Computed values

r²SCAN predicts that Fe2MnGa (space group Immm) has a net moment of 2.11 μB per atom.
r²SCAN gives TiTaPt2 (space group Cmmm) a net moment of 0.00 μB per atom.
r2SCAN+U predicts that Co3V2O8 (space group Cmc21) has a net moment of 0.69 μB per atom.
r²SCAN gives YCo2Ge2 (space group P4/nmm) a net moment of 0.00 μB per atom.
r²SCAN gives Ta14NbV (space group Cmmm) a net moment of 0.00 μB per atom.
r²SCAN predicts that Nb3Cr2Ru (space group P4/mmm) has a net moment of 0.13 μB per atom.
r²SCAN gives Mo13Cr3 (space group Amm2) a net moment of 0.01 μB per atom.
r²SCAN gives FeTi5N6 (space group C2/m) a net moment of 0.34 μB per atom.
r²SCAN gives V2CrGa2 (space group C2/m) a net moment of 0.00 μB per atom.
r²SCAN predicts that La2US5 (space group Pnma) has a net moment of 0.25 μB per atom.
r2SCAN+rVV10 gives KGdZnS3 (space group Cmcm) a net moment of 0.00 μB per atom.
r²SCAN gives Y5Mg (space group Cm) a net moment of 0.00 μB per atom.
r2SCAN+rVV10 predicts that Cs2PuBr4 (space group I4/mmm) has a net moment of 0.86 μB per atom.
r²SCAN predicts that Ti7Ga2 (space group P-3m1) has a net moment of 0.17 μB per atom.
r2SCAN+U+rVV10 predicts that AgMn3Cl8 (space group C2/m) has a net moment of 0.00 μB per atom.
r²SCAN gives Na3Np2TaN6 (space group C2/m) a net moment of 0.33 μB per atom.
r2SCAN+U+rVV10 gives Tl3MoBr2Cl6 (space group P-1) a net moment of 0.00 μB per atom.
r²SCAN gives WFe2Pt3 (space group P4/mmm) a net moment of 0.00 μB per atom.
r²SCAN gives Zr6PdGa (space group Pm-3) a net moment of 0.05 μB per atom.
r2SCAN+U gives Rb3CeF6 (space group P21/c) a net moment of 0.10 μB per atom.
r2SCAN+rVV10 predicts that Rb4NaNp3S8 (space group R-3m) has a net moment of 0.62 μB per atom.
r2SCAN+rVV10 gives Cs4N2Br3 (space group C2/c) a net moment of 0.11 μB per atom.
r²SCAN gives Mn2Ge (space group P63/mmc) a net moment of 0.00 μB per atom.
r²SCAN predicts that Ti2Cr4Si5 (space group Ibam) has a net moment of 0.00 μB per atom.